First-principles data

| Formula | Space group | Case | Method | Remark | Result |
|---|---|---|---|---|---|
| gas-phase reaction MoO2Cl2 + SiH4 → MoO2HCl + SiH3Cl | - | - | r2SCAN-D4//PBE0-D3(BJ) | not checked against measurements | reaction enthalpy at 298 K 58.0 kJ/mol |
| amorphous In-Ga-Zn oxide (In:Ga:Zn = 3:1:2) | - | Ga atom (bonded to 4 O; 3.80 Å from the defect) at interstitial H (charge +1; as a hydroxyl; nearest metals Zn at 2.2 Å, Ga at 2.5 Å, Ga at 2.8 Å, Zn at 2.8 Å and In at 3.0 Å) | LAK on r2SCAN geometries | such values missed their lab check; a learned potential made the glass | ⁷¹Ga NMR quadrupolar coupling parameter C_Q 12.2 MHz |
| gas-phase dissociation GeCl2(PMe3) → GeCl2 + PMe3 | - | - | PBE0-D3(BJ)//ωB97X-D3(BJ) | not checked against measurements | 0 K bond dissociation energy 1.25 eV |
| alpha-Al2O3 | R-3c | interstitial O, charge +2, spin 1, about C1 symmetry, nucleus: O with 1 O at 1.33 Å and 1 Al at 1.87 Å, part of the defect and with the most spin | HSE | a lower, rearranged state exists; the ground state is unsure | a_iso(¹⁷O) -58.8 MHz; ¹⁷O anisotropic hfi parameter (A∥ − a)/2 -36.6 MHz; eQV_zz/h at the ¹⁷O nucleus -12.3 MHz; EFG asymmetry parameter η 0.63; integrated spin magnetization in the atom's Voronoi volume 0.694 electrons; integrated s spin density inside the atomic PAW sphere 0.018 electrons |
| breakup of surface-bound SiBrI into surface-bound SiI and Br fragments on (021)-oriented, Si-terminated C49 TiSi2 (crystal axes chosen so that a < c < b) | - | - | r2SCAN+rVV10//rev-vdW-DF2 | the same calculation in rev-vdW-DF2 missed its lab check; the surface itself rearranges | barrier height from the adsorbed reactant to the transition state 0.22 eV |
| monoclinic hafnium dioxide | - | C_O, +1 charge state, spin-1/2, at the O site with 3 Hf neighbors at an average distance of 2.08 Å, near-C1 symmetry | HSE | - | total spin-up minus spin-down population of the C atoms 0.72 electrons; total spin-up minus spin-down population of the Hf atoms 0.07 electrons; total spin-up minus spin-down population of the O atoms 0.21 electrons |
| the gas-phase reaction WF3Cl3 → WF2Cl3 + F | - | - | a collision-limit estimate on CCSD(T)//PBE0-D3(BJ) | not checked against measurements | upper limit of log10 k∞ (k∞ in s⁻¹) at 200 °C -25.7; upper limit of log10 k∞ (k∞ in s⁻¹) at 300 °C -18.2; upper limit of log10 k∞ (k∞ in s⁻¹) at 400 °C -12.9 |
| C adsorbed on Rh(100) | - | carbon in the energetically favored site, area density 1.7 nm⁻² | rev-vdW-DF2 | - | ν_min(C) (lowest of 3 modes, fixed host) 322 cm^-1; vibrational wavenumber of C in the frozen host (intermediate mode of three) 537 cm^-1; C vib. freq. (fixed host, max. of 3 modes) 541 cm^-1 |
| reaction SiH(CH3)3(g) + SiH4(g) → CH3Si(CH3)2SiH3(g) + H2(g) | - | - | ωB97M-V//ωB97X-D3(BJ) | not checked against measurements | ΔH‡(298 K) relative to separated reactants on the singlet surface 305.0 kJ/mol |
| Ti (titanium) | P63/mmc | extrinsic SF on (0001) | RPBE on r2SCAN geometries | not checked against measurements | fault energy per unit area 416 mJ/m² |
| cyclo[CCCHCH(O)CHCH]* + O* → cyclo[CCCCHCH(O)CH]* + OH* on Mo(110) | - | - | harmonic transition-state theory on r2SCAN+rVV10//rev-vdW-DF2 | the same calculation in rev-vdW-DF2 missed its lab check on barriers | log₁₀(k_1/s⁻¹), forward step, per site with θ = 1 for each adsorbed reactant, T = 200 °C -8.7; log₁₀(k_1/s⁻¹), forward step, per site with θ = 1 for each adsorbed reactant, T = 300 °C -4.9; log₁₀(k_1/s⁻¹), forward step, per site with θ = 1 for each adsorbed reactant, T = 400 °C -2.2; log₁₀(k_−1/s⁻¹), reverse step, per site with θ = 1 for each reacting adsorbate, T = 300 °C 6.5 |
| Zn(iPr-amd)(C2H5) adsorbed on Cu(111) | - | iPr-amd: N,N'-diisopropylacetamidinate | rev-vdW-DF2 | some starts fell apart, so it may be short-lived | change in zero-point energy upon adsorption -0.01 eV; adsorbate net charge from Bader charge analysis -0.12 e; change in work function due to adsorption of one adsorbate per 1.41 nm² -1.05 eV; largest harmonic frequency of the adsorbed species 3065 cm^-1 |
| 4H-silicon carbide | - | W_C, Wyckoff 2b site, 4-fold coordinated by Si, mean neighbour distance 1.88 Å | HSE | - | highest stable charge state 3 e; lowest stable defect charge state -1 e |
| tetragonal polymorph of Hf0.5Zr0.5O2 (P42/nmc) | - | relaxed lattice parameters and positions (zero stress), one Hf16Zr16O64 SQS, no configurational averaging | r2SCAN+rVV10 | this method missed its lab check | total energy relative to the ferroelectric orthorhombic phase (Pca21) 53.9 meV per formula unit |
| reaction Si(SiH3)Cl2(g) → Si(SiH3)Cl(g) + Cl(g) | - | - | ωB97M-V//ωB97X-D3(BJ) | not checked against measurements | 0 K bond dissociation energy 3.48 eV |
| free-standing (100) slab of tetragonal (P42/nmc) ZrO2 with 8 cation layers | - | indexed using lattice constants 3.6 × 3.6 × 5.2 Å, double-sided O adsorption as peroxo species, +1 O per face per lateral cell of 37 Å² | HSE06 on r2SCAN+rVV10 geometries | not checked against measurements | total energy of the corresponding bulk phase relative to the bulk m-phase (P21/c) 95.3 meV per cation |